formula, space group, system, theory, result
Ga3PdIr2, #123, -, DFT-r2SCAN, a 2.915 Å; cell parameter along the c axis 9.971 Å; mass density 13.72 g cm⁻³; avg. NN distance rNN 2.631 Å; shortest center-to-vertex distance in the Ga coordination polyhedron 2.613 Å; longest Ga–neighbour distance in the first coordination sphere 3.248 Å
ScYC, #10, +0.8% uniaxial strain parallel to [010], DFT-r2SCAN, electronic density of states near the Fermi level (within about 0.2 eV) 0.768 states/eV per atom; strain energy per atom 0.609 meV atom⁻¹; uniaxial stress (tension positive) 1.170 GPa
Si2CGe, #186, under biaxial strain of -1.5% in the (0001) plane, DFT-PBEsol, ρph(300 K) in the ab plane 34.99 micro-ohm cm; phonon-induced electrical resistivity in the c direction at room temperature 47.63 micro-ohm cm; EPC constant λ 0.600; electronic mean free path ℓ at room temperature 4.961 nm
CuAu-ordered Ga0.5Al0.5N, -, P = 8 GPa, DFT-PBEsol, directional harmonic mean hole mass ⟨1/mh*⟩⁻¹ 0.546 m₀